DFT results

compound; space group; method; result
Rb₃In₂Sb₃; Cmcm; r2SCAN+rVV10; "mean Bader atomic volume of rubidium 30.1 Å3; mean Bader atomic volume of indium 28.2 Å3; mean Bader atomic volume of antimony 47.8 Å3"
C₁₀H₁₄AuF₃N₅O₂P; P1̄; r2SCAN+rVV10; "mean Bader atomic volume of gold 31.1 Å3; mean Bader atomic volume of carbon 8.3 Å3; mean Bader atomic volume of phosphorus 9.3 Å3; mean Bader atomic volume of oxygen 18.1 Å3; mean Bader atomic volume of nitrogen 15.2 Å3; mean Bader atomic volume of hydrogen 5.5 Å3"
Na₂SiO₂(OH)₂·4H₂O; P1̄; r2SCAN+rVV10; "mean Bader atomic volume of sodium 8.9 Å3; mean Bader atomic volume of hydrogen 1.6 Å3; mean Bader atomic volume of silicon 2.9 Å3; mean Bader atomic volume of oxygen 19.0 Å3"
Ba₇Sr₂Ag₂; Cm; r2SCAN; "mean Bader atomic volume of barium 51.1 Å3; mean Bader atomic volume of strontium 69.2 Å3; mean Bader atomic volume of silver 53.2 Å3"
InTaSe4; C2/m; r2SCAN+rVV10; "mean Bader atomic volume of indium 16.4 Å3; mean Bader atomic volume of tantalum 13.4 Å3; mean Bader atomic volume of selenium 30.1 Å3"
V₃CoRh₂; Cmmm; r2SCAN; "mean Bader atomic volume of vanadium 10.0 Å3; mean Bader atomic volume of cobalt 13.6 Å3; mean Bader atomic volume of rhodium 17.1 Å3"
RbNaReBr6; P-31c; r2SCAN+rVV10; "mean Bader atomic volume of rubidium 29.4 Å3; mean Bader atomic volume of sodium 9.5 Å3; mean Bader atomic volume of rhenium 15.0 Å3; mean Bader atomic volume of bromine 40.8 Å3"
Pb₂Al₂Si₂O₉; Pbcn; r2SCAN; "mean Bader atomic volume of lead 22.2 Å3; mean Bader atomic volume of aluminum 3.3 Å3; mean Bader atomic volume of silicon 2.8 Å3; mean Bader atomic volume of oxygen 13.8 Å3"
Ta₂V₃Mo₃; Immm; r2SCAN; "mean Bader atomic volume of tantalum 16.8 Å3; mean Bader atomic volume of vanadium 11.3 Å3; mean Bader atomic volume of molybdenum 18.2 Å3"
LaScCu₂As₄; P4mm; r2SCAN; "mean Bader atomic volume of lanthanum 21.1 Å3; mean Bader atomic volume of scandium 11.4 Å3; mean Bader atomic volume of copper 12.9 Å3; mean Bader atomic volume of arsenic 23.1 Å3"
IrCu₂Zn₆; P3̄m1; r2SCAN; "mean Bader atomic volume of iridium 19.2 Å3; mean Bader atomic volume of copper 12.4 Å3; mean Bader atomic volume of zinc 12.6 Å3"
CaCoF₅; P2₁/c; r2SCAN+U; "mean Bader atomic volume of calcium 11.7 Å3; mean Bader atomic volume of cobalt 7.2 Å3; mean Bader atomic volume of fluorine 15.6 Å3"